Calculated properties

At the vdW-DF-C09 level, a sheet of tetragonal WV<sub>2</sub>MoO<sub>10</sub> (P-4, no. 81) (number of layers: 1) shows an electron affinity of 5.4 eV.